crystal, symmetry, case, theory, remark, result, measured
CoPt2Cu2, No. 160, -, PBEsol, -, elastic constant C13 142.7 GPa; elastic constant C33 352.4 GPa; elastic constant C44 68.04 GPa; largest spin moment on one atom 1.789 μB; Poisson's ratio (Hill average) 0.323; longitudinal speed of sound in a polycrystal 4.832 km/s, -
GeTe, P4/m, "(110) surface, 13.8 Å film", HISS, -, theoretical smallest direct gap 0.382 eV, -
Na3GaI4, No. 139, "neutral Na antisite on the Ga site, 32-atom cell", r2SCAN, -, mean outward shift of the defect site's first shell of neighbours -0.040 Å; largest shift of a host atom 0.041 Å, -
RaAgPoF(100) surface, No. 129, 7.0 Å film, HSE06, -, theoretical smallest direct gap 1.212 eV, -
Fe3Al, No. 194, -, HSE06, -, net magnetic moment 2.11 μB per atom, Fe3Al (Fm-3m): saturation moment per atom = 1.3 μB
ordered Sn0.4Ge0.3Si0.3, No. 8, "neutral Sn vacancy (next to 4 Ge), 30-atom cell, from the pure elements", AM05, doubtful: it includes the strain energy of another functional's geometry, formation energy 0.05 eV, -
Pt7Ni5, P2/m, -, HSE06, "doubtful: the cells may be in different spin or electronic states, so their differences needn't come from the stated change", density of states within about 0.4 eV of the Fermi level 0.425 states/eV per atom; spin polarisation near the Fermi level -18.96 %; largest spin moment on one atom 1.325 μB, -
ordered Hf2BiAs0.5P0.5, No. 164, "neutral Hf vacancy (next to 3 P), 32-atom cell, from the pure elements", HSE06, doubtful: it includes the strain energy of another functional's geometry, formation energy 2.72 eV, -
alpha-Ta5Si3, I4/mcm, "Sn substituting for Ta (11-fold site), 5% Sn", PBEsol, -, density of states within about 0.4 eV of the Fermi level 0.388 states/eV per atom, -
Ta2MoCo, No. 123, -, EAM (force field), -, bulk modulus 182 GPa, -
ordered Hf0.5Ti0.5Al2, No. 216, "neutral Ti antisite on the Hf site, 48-atom cell", r2SCAN, -, mean outward shift of the defect site's first shell of neighbours -0.014 Å; largest shift of a host atom 0.019 Å, -
HfTi5In6(001) surface, No. 71, 19.0 Å film, HSE06, -, theoretical band gap 0.00 eV, -
Ca2Zn4GeSi3, C222, "As substituting for Si (5-fold site), 1 in 9", r2SCAN, -, substitution energy -0.71 eV, -
Ti3Al3Si2C4, No. 164, "neutral Al antisite on the Si site, 48-atom cell", WC, "doubtful: the cells may differ in a second way, such as a distortion that only some of them made, so their differences needn't come from the stated change", density of states within about 0.4 eV of the Fermi level 0.293 states/eV per atom, -
L12 Au3Cu, -, "substitutional Al on the Au site, 1 in 24", r2SCAN, -, lattice constant a 4.004 Å; mean distance from the doped site to its 12 nearest neighbours 2.787 Å; change in volume per atom -0.578 %, -
Ba2Au2Al6Si3, No. 107, "substitutional Cd on the Al site (next to 1 Al and 4 Au), 1 in 12", HSE06, -, density of states within about 0.4 eV of the Fermi level 0.266 states/eV per atom, -
Ti3Bi, No. 223, "substitutional Mg on the Bi site, 1 in 8", r2SCAN, -, lattice constant a 5.287 Å; mean distance from the doped site to its 12 nearest neighbours 2.933 Å; change in volume per atom -0.232 %, -
Zr4AuIn3, P4/mmm, -, HSE06, -, density of states within about 0.4 eV of the Fermi level 0.506 states/eV per atom, -
AuCu2, I4/mmm, "(110) surface, 8.6 Å film", EAM (force field), -, surface energy 1.34 J/m², -
Mg6AuBi2, P-62m, "(10-10) surface, 19.8 Å film", PBEsol, -, surface energy 0.52 J/m², -
MgNi4As2, No. 136, -, PBEsol, -, density of states within about 0.4 eV of the Fermi level 0.606 states/eV per atom; shear modulus (Hill average) 43.87 GPa; Young's modulus (Hill average) 120.2 GPa; elastic constant C11 179.1 GPa; elastic constant C12 138.5 GPa; elastic constant C13 127.9 GPa, -
Ta2Ge(101) surface, No. 140, 8.0 Å film, HISS, -, theoretical band gap 0.00 eV, "bulk Ta2Ge (phase not stated): band gap = 0 eV (a metal, no gap)"
MnCr2TeO8, Cmmm, -, MACE-MPA-0 (machine-learned potential), not the ground state; without LO-TO splitting, highest zone-center phonon frequency 700 cm⁻¹, -
NaFeS2O8, C2/m, "neutral Fe-on-S antisite, 36-atom cell, from the pure elements", PBEsol, not the ground state, formation energy 2.98 eV, -
CaPdIn5, No. 123, "neutral interstitial N, 28-atom cell, from the pure elements", MACE-MPA-0 (machine-learned potential), -, formation energy 0.40 eV, -
ordered Ge0.125Si0.875, No. 115, "neutral Ge vacancy, 64-atom cell, Ge-rich", LDA, doubtful: it includes the strain energy of another functional's geometry, formation energy 3.87 eV, -
SrZnIn2Sn(100) surface, No. 107, 7.1 Å film, HSE12s, doubtful, density of states within about 0.2 eV of the Fermi level 0.360 states/eV per atom, -
MgLaZn, No. 157, "substitutional Ni on the Zn site (next to 6 La and 3 Mg), 1 in 9", PBEsol, -, substitution energy 0.12 eV, -
WRu3, I4/mmm, "(100) surface, 7.6 Å film", MACE-MPA-0 (machine-learned potential), -, surface energy 2.85 J/m², -
SnPSe3, No. 7, "substitutional Ge on the P site (site 1 of 2), 1 in 8", r2SCAN, doubtful: this method may have relaxed the cell to another structure than the given one, substitution energy 0.62 eV, -
Li2TlI3, No. 115, -, PBEsol, -, mean electron effective mass 0.44 electron masses, -
Fe3Si, Fm-3m, "V substituting for Si, 1 in 8", PET-OMat-S (machine-learned potential), -, substitution energy 1.02 eV, -